{"formula": "orthorhombic Co10TiAl", "sg": "Imm2", "xc": "BLYP", "remark": "doubtful: it includes the strain energy of another functional's geometry", "energy of mixing from Co5Al and Co5Ti in the P-62m structure [meV/atom]": 13.74}